1. C4 Hf1 Si3 [Amm2, orthorhombic], chemically ordered, Amm2: GW (G₀W₀@r2SCAN) strong-absorption onset (α = 10 μm⁻¹) 3.322 eV, optical reflectance for 589 nm light 26.44 %, index of refraction at 589 nm 3.117, 589 nm extinction coefficient 0.000, index of refraction at 193 nm 2.800, 193 nm extinction coefficient 1.946
2. Ga2 O5 Si1 [Cmcm, orthorhombic]: hybrid DFT (HSE06) strong-absorption onset (α = 10 μm⁻¹) 6.497 eV, optical reflectance for 589 nm light 7.832 %, index of refraction at 589 nm 1.777, 589 nm extinction coefficient 0.000, index of refraction at 193 nm 2.086, 193 nm extinction coefficient 0.133